Simulation summary

r2SCAN+rVV10 run on trigonal Ce(HPO3)2 [#164] finished: electron occupation of the 3p subshell per phosphorus atom = 1.4, VBM-referenced center of mass of the occupied P 3p partial DOS = -4.95 eV, electron occupation of the 2p subshell per oxygen atom = 4.9, VBM-referenced center of mass of the occupied O 2p partial DOS = -2.38 eV